First-principles data

ωB97M-V/SMD//B3LYP-D4 gives acid hydrolysis of the Si–O bond in the SiO$_2$ cluster model Si(OH)$_3$-OSi(OH)$_3$ by aqueous H$_3$O⁺ (microsolvated by 4 extra waters, 1 mol/L etchant, associative route) (remark: this method missed its lab check; a structure keeps a stray imaginary mode; probably too high, as the hydronium must stay beside the bond) an electronic energy of TS3 (H transfer) relative to the separated reactants of 11.2 kJ mol⁻¹. ωB97M-V/SMD//B3LYP-D4 gives the aqueous reaction of HF plus H$_3$O⁺ with BF$_2$-OSi(OH)$_3$ (a cluster representing borosilicate glass) that breaks the B-O bond (1 M pre-complexed etchant, +3 explicit H2O, associative route) (remark: this method missed its lab check; no saddle was found, so a constrained structure stands in for it) an electronic energy of TS3 (B-O bond cleavage) relative to the separated reactants of -27.1 kJ mol⁻¹. ωB97M-V/SMD//B3LYP-D4 predicts that the aqueous cleavage of the Si-O bond of SiF2-O in the ring SiF2O(SiH2O)3 (a cluster model of SiO2) by HF with H3O⁺ (3 further explicit waters, etchant at 1 mol/L, its parts already together, associative path) (remark: this method missed its lab check) has an electronic energy of TS3 (Si-O bond cleavage) relative to the separated reactants of -25.9 kJ mol⁻¹ and a ΔE$_{elec}$ of the product complex vs. separated reactants of -44.6 kJ mol⁻¹. ωB97M-V/SMD//B3LYP-D4 gives Ti–O bond cleavage in Ti(OH)$_2$F-OTi(OH)$_3$ (a cluster model of TiO$_2$) by H$_3$PO$_4$ in aqueous solution (plus 3 explicit H2O, etchant conc. 1 M, route beginning with attachment of the incoming group to the metal) (remark: this method missed its lab check; no saddle was found, so a constrained structure stands in for it; includes the metal's uptake of water; the metal may hold too few waters; forms with a further bridge, which can be much lower, were left out) an electronic energy of TS3 (Ti-O bond cleavage) relative to the separated reactants of -53.0 kJ mol⁻¹. ωB97M-V/SMD//B3LYP-D4 predicts that the aqueous reaction of HF plus H$_3$O⁺ with B(OH)F-OSi(OH)$_3$ (a cluster representing borosilicate glass) that breaks the B-O bond (1 M pre-complexed etchant, +3 explicit H2O, associative route) (remark: this method missed its lab check; no saddle was found, so a constrained structure stands in for it) has an electronic energy of TS3 (B-O bond cleavage) relative to the separated reactants of -42.0 kJ mol⁻¹. ωB97M-V/SMD//B3LYP-D4 predicts that Ga-P bond oxidation in an aqueous medium with Br$_2$ as the oxidizing agent (GaP represented by a Ga(OH)$_2$(H$_2$O)-PH$_2$ cluster) (3 additional explicit water molecules, 1 M etchant, stepwise oxidation) (remark: this method missed its lab check; the vibrations don't confirm a saddle; includes the metal's uptake of water; the metal may hold too few waters) has an electronic energy of the third transition state relative to the separated reactants (Ga-Br forms and P-Br breaks) of -230.8 kJ/mol. ωB97M-V/SMD//B3LYP-D4 predicts that aqueous Ta–N bond cleavage by H$_2$O$_2$ (O–O bond intact) in the TaO(OH)$_2$-NHTaO(OH)$_2$ cluster model of an oxidized tantalum nitride surface (plus 3 explicit H2O, etchant conc. 1 M, route beginning with attachment of the incoming group to the metal) (remark: this method missed its lab check; no saddle was found, so a constrained structure stands in for it; includes the metal's uptake of water; the metal may hold too few waters; forms with a further bridge, which can be much lower, were left out) has an electronic energy of TS3 (Ta-N bond cleavage) relative to the separated reactants of -128.8 kJ mol⁻¹. ωB97M-V/SMD//B3LYP-D4 gives the aqueous cleavage of the B-O bond of BF2-OSi(OH)3 (a cluster model of borosilicate glass) by acid hydrolysis with H3O⁺ (3 further explicit waters, etchant at 1 mol/L, associative path) (remark: this method missed its lab check; no saddle was found, so a constrained structure stands in for it; probably too high, as the hydronium must stay beside the bond) a ΔE‡_elec (separated reactants → TS3, B–O bond rupture with H transfer) of -19.1 kJ mol⁻¹. ωB97M-V/SMD//B3LYP-D4 predicts that the aqueous cleavage of the Si-Si bond of SiH2-SiH2 in the ring SiH2(SiH2)3 (a cluster model of amorphous silicon) by F⁻ (microsolvated by 3 extra waters, 1 mol/L etchant, associative route) (remark: this method missed its lab check; no saddle was found, so a constrained structure stands in for it) has an electronic energy of TS3 (Si–O bond formation) relative to separated reactants of -24.8 kJ mol⁻¹. ωB97M-V/SMD//B3LYP-D4 gives the aqueous reaction HfF$_3$-OSi(OH)$_3$ + F⁻ (Hf–O cleavage, Hf silicate cluster model) (plus 3 explicit H2O, etchant conc. 1 M, route beginning with attachment of the incoming group to the metal) (remark: this method missed its lab check; no saddle was found, so a constrained structure stands in for it; includes the metal's uptake of water; the metal may hold too few waters; forms with a further bridge, which can be much lower, were left out) an electronic energy of TS3 (Hf-O bond cleavage) relative to the separated reactants of -141.2 kJ mol⁻¹. ωB97M-V/SMD//B3LYP-D4 gives the Si–N bond-breaking reaction between H$_3$PO$_4$ and Si(NHSiH$_3$)$_2$F-NHSiH$_3$ (silicon nitride in the cluster approximation) under aqueous conditions (microsolvated by 3 extra waters, 1 mol/L etchant, associative route) (remark: this method missed its lab check) an electronic energy of TS3 (Si-N bond cleavage) relative to the separated reactants of -49.3 kJ mol⁻¹ and a ΔE$_{elec}$ of the product complex vs. separated reactants of -99.1 kJ mol⁻¹. ωB97M-V/SMD//B3LYP-D4 gives the aqueous cleavage of the Hf-O bond of Hf(OH)3-OY(OH)2(H2O) (a cluster model of doped or mixed HfO2) by HF2⁻ (plus 3 explicit H2O, etchant conc. 1 M, route beginning with attachment of the incoming group to the metal) (remark: this method missed its lab check; no saddle was found, so a constrained structure stands in for it; includes the metal's uptake of water; the metal may hold too few waters; forms with a further bridge, which can be much lower, were left out) an electronic energy of TS3 (Hf-O bond cleavage) relative to the separated reactants of -180.1 kJ mol⁻¹. ωB97M-V/SMD//B3LYP-D4 predicts that the aqueous cleavage of the Si-N bond of Si(NHSiH3)2F-NHSiH3 (a cluster model of silicon nitride) by NH2OH (by its O) (microsolvated by 3 extra waters, 1 mol/L etchant, associative route) (remark: this method missed its lab check) has an electronic energy of TS3 (Si-N bond cleavage) relative to the separated reactants of -22.8 kJ mol⁻¹ and a ΔE$_{elec}$ of the product complex vs. separated reactants of -68.9 kJ mol⁻¹. ωB97M-V/SMD//B3LYP-D4 gives the aqueous cleavage of the Si-N bond of Si(NH2)3-NH2 (a cluster model of silicon nitride) by water (helped by acetic acid) (microsolvated by 3 extra waters, 1 mol/L etchant, associative route) (remark: this method missed its lab check) an electronic energy of TS3 (H transfer) relative to the separated reactants of -73.0 kJ mol⁻¹, a ΔE$_{elec}$ of adduct IM4 relative to the isolated reactants of -134.5 kJ mol⁻¹, an electronic energy of adduct intermediate I5 measured from the separated-reactant limit of -141.0 kJ mol⁻¹, an E$_{el}$(TS4, Si–N cleavage) − E$_{el}$(separated reactants) of -87.3 kJ mol⁻¹ and a ΔE$_{elec}$ of the product complex vs. separated reactants of -175.4 kJ mol⁻¹. ωB97M-V/SMD//B3LYP-D4 gives the reaction of HCl with the hafnium silicate model compound Hf(OH)$_3$-OSi(OH)$_3$ to break the Hf–O bond under aqueous conditions (route starting with metal binding of the new group, in 1 M pre-associated etchant with 3 extra explicit solvent waters) (remark: this method missed its lab check; no saddle was found, so a constrained structure stands in for it; includes the metal's uptake of water; the metal may hold too few waters; forms with a further bridge, which can be much lower, were left out) an electronic energy of TS3 (Hf-O bond cleavage) relative to the separated reactants of -91.5 kJ mol⁻¹. ωB97M-V/SMD//B3LYP-D4 gives H$_3$O⁺-assisted hydrolysis of Si(OSiH$_3$)$_2$(OH)–CH$_3$ (a cluster mimicking low-k organosilica) at the Si–C bond in water (with 3 extra water molecules treated explicitly, 1 mol L⁻¹ etchant, via a dissociative pathway) (remark: this method missed its lab check; no saddle was found, so a constrained structure stands in for it; probably too high, as the hydronium must stay beside the bond) an electronic energy of the third transition state relative to the separated reactants (Si-O forms, Si-C breaks and H transfer) of 127.1 kJ/mol. ωB97M-V/SMD//B3LYP-D4 predicts that the aqueous reaction Y(OH)$_2$(H$_2$O)-OSi(OH)$_3$ + F⁻ (Y–O cleavage, Y silicate cluster model) (plus 3 explicit H2O, etchant conc. 1 M, route beginning with attachment of the incoming group to the metal) (remark: this method missed its lab check; the vibrations don't confirm a saddle; includes the metal's uptake of water; the metal may hold too few waters; forms with a further bridge, which can be much lower, were left out) has an electronic energy of TS3 (Y-O bond cleavage) relative to the separated reactants of -107.3 kJ mol⁻¹.